First-principles data

We ran r²SCAN on RuIr3BeSi2 in Pnma and found that its density is 14.13 g/cm³, its energy above competing phases is 51 meV/atom, its cohesive energy is 6.45 eV/atom and its states at Fermi level is 0.19 per eV per atom.